First-principles data

| formula | space group | functional | bulk modulus [GPa] |
|---|---|---|---|
| hexagonal IrB | P6_3/mmc | r²SCAN | 335 |
| Ti6BiN | R-3m | r²SCAN | 135 |
| rhombohedral InTi4Te8 | R-3m | r2SCAN+rVV10 | 25 |
| triclinic C6H5NO7PbS | P-1 | r2SCAN+rVV10 | 24 |
| YAgAu | P4/mmm | r²SCAN | 95 |
| Zr4SnC2Bi | P-6m2 | r²SCAN | 130 |
| triclinic C24H22Cl2CoN6O2 | P-1 | r2SCAN+rVV10 | 13 |
| orthorhombic Ba2Mg5Zn5 | Pmmm | r²SCAN | 38 |